Within r2SCAN, KScZr2O6 (P4/mmm, #123) (remark: doubtful: it includes the strain energy of another functional's geometry) is found to have an energy of formation of -3.17 eV per atom.

Within rev-vdW-DF2, In4C2Sn (R3m, #160) is found to have an energy of formation of 0.72 eV per atom.

Within r2SCAN, Co2PtNiGe8 (C2/m, #12) is found to have an energy of formation of -0.13 eV per atom.

Li2SnCSiO7 (P21/m, #11) was studied in r2SCAN (remark: doubtful: it includes the strain energy of another functional's geometry), where its energy of formation equals -2.18 eV per atom.

MgZnSbI (P3m1, #156) was studied in PBEsol, where its energy of formation equals -0.25 eV per atom.

PbAl2ZrO6 (R32) was studied in SevenNet-l3i5 (machine-learned potential), where its energy of formation equals -2.51 eV per atom.

CoSb2O4 (P42/mbc) was studied in PBE+U, where its energy of formation equals -1.64 eV per atom.

CsK3Se6 (Cm) was studied in LAK (remark: doubtful: it includes the strain energy of another functional's geometry), where its energy of formation equals -0.93 eV per atom.

Within PBE, PbCaZr2O6 (I-42m, #121) is found to have an energy of formation of -2.88 eV per atom.

Within r2SCAN, W3CrFe8 (P3m1, #156) (remark: doubtful: it includes the strain energy of another functional's geometry) is found to have an energy of formation of 0.22 eV per atom.

Within rev-vdW-DF2, NbSnS2Se2 (Cm, #8) is found to have an energy of formation of -0.54 eV per atom.

Within rev-vdW-DF2, ScBN2 (Amm2) is found to have an energy of formation of -1.22 eV per atom.

NbMoO5 (I4mm, #107) was studied in PBEsol, where its energy of formation equals -2.23 eV per atom.

WPF (P-6m2, #187) was studied in PW91 (remark: doubtful: it includes the strain energy of another functional's geometry), where its energy of formation equals -0.41 eV per atom.

Within PBEsol, Ti2W5 (Fmmm, #69) is found to have an energy of formation of -0.04 eV per atom.

Within r2SCAN, NbCu (R-3m) is found to have an energy of formation of 0.28 eV per atom.